Computed values

Q: What does r2SCAN give for ordered Zr₁.₅Ti₀.₅Zn (space group P4/mmm) (remark: metallic, and in good metals electrons carry most of the heat)?
A: The ratio of bulk to shear moduli (K/G) is 2.95, the longitudinal sound velocity is 4.84 km/s, the shear-wave speed cs is 2.34 km/s, the mean acoustic wave velocity is 2.63 km/s, the θD is 292 K and the minimum lattice thermal conductivity κ_min is 0.74 W/m-K.

Task: estimate the r2SCAN+U result for PdZnCuF₆ (space group C2/c).
Answer: energy above the ground-state hull 30 meV per atom and volumetric mass density 5.29 g/cm³

Task: estimate the r2SCAN result for Nb2V4Co3N3 (space group C2/c).
Answer: worst-axis ρ0λ 28.4 ×10⁻¹⁶ Ω m² and spin polarisation of the current 18 %

Q: What does r2SCAN give for BiLa₂O₅ (space group C2)?
A: The shear modulus is 34.7 GPa, the E is 92.7 GPa, the Poisson's ratio (μ) is 0.33, the volumetric mass density is 6.95 g/cm³, the bulk modulus B is 91.3 GPa and the universal anisotropy index A^U is 2.3.

Q: What does HSE06 give for AlNb3(AsO4)6 (space group R3)?
A: The computed lowest direct bandgap is 4.91 eV and the computed band-gap energy (incl. SOC) is 4.86 eV.

Q: What does r2SCAN give for Rh₃CrS₄ (space group P4̄3m)?
A: The shortest Cr–S bond length is 2.17 Å and the shortest Rh–S bond length is 2.30 Å.

Task: estimate the r2SCAN result for InCo₃B (space group Pm3̄m).
Answer: volume per atom 11.5 Å³/atom

Q: What does r2SCAN give for CoTiSi (space group P2₁/m)?
A: The Ti 3d contribution to N(EF) in states per eV per Ti atom is 0.50, the Co 3d contribution to N(EF) in states per eV per Co atom is 0.51 and the Si 3p contribution to N(EF) in states per eV per Si atom is 0.11.

Q: What does r2SCAN give for Tl2BiU3O12 (space group R-3m)?
A: The electron effective mass for density of states calculations is 2.9 m_e, the conduction band effective density of states Nc at room temperature is 1.3e+20 per cm³, the E(next same-spin CB) − E(lowest CB) is 0.98 eV, the absolute energy difference between the majority- and minority-spin conduction band edges is 0.99 eV, the hole mass is 13 m_e and the mdh* is 9.2 m_e.

Task: estimate the r2SCAN shifted to the HSE06 gap result for Zn₇P₁₀ (space group Fdd2).
Answer: RI at 589 nm (along a) 3.79, refractive index along the b axis at 589 nm 3.98 and nc(589 nm) 3.85

Q: What does r2SCAN give for Ni₂Y₃B₂N₃ (space group I4/mmm)?
A: The wavelength of the dip in R(λ) is 470 nm and the R_min at the reflectivity dip is 28 %.

Q: What does r2SCAN+U give for WInOF₂ (space group P4/mmm)?
A: The electron eff. mass (ab plane) is 0.60 m_e and the electron effective mass along the c axis is 0.21 m_e.

Task: estimate the r2SCAN+rVV10 result for La5P4S (space group I4/mmm).
Answer: shear modulus 48.1 GPa, E 120 GPa, Poisson's ratio (μ) 0.25, volumetric mass density 5.20 g/cm³, bulk modulus B 80.2 GPa and universal anisotropy index A^U 0.83

Task: estimate the r2SCAN result for Zn₂Ag₅Mg₂ (space group P6̄m2).
Answer: average atomic basin volume of magnesium from Bader analysis 6.1 Å3, average atomic basin volume of silver from Bader analysis 21.5 Å3 and average atomic basin volume of zinc from Bader analysis 16.4 Å3

Task: estimate the r2SCAN result for RuMoBaP₂ (space group I4̄m2).
Answer: worst-axis ρ0λ 241 ×10⁻¹⁶ Ω m²

Q: What does r2SCAN+rVV10 shifted to the HSE06 gap give for Bi₂CeK₃S₆ (space group C2/m)?
A: The n(589 nm, E ⊥ ab) is 2.24, the refractive index along the b axis at 589 nm is 2.42 and the RI at 589 nm (along a) is 2.42.